Within vdW-DF2, Al at the Cd position (AlCd) in Ag2CdSnSe4 in Pm (1 in 4) (remark: doubtful: it includes the strain energy of another functional's geometry) is found to have a substitution energy of -1.63 eV. Zr at the Y position (ZrY) (3-fold site) in Y2PTe in R3m (1 in 14) was studied in DFT (LDA) (remark: doubtful: it includes the strain energy of another functional's geometry), where its substitution energy equals 0.81 eV.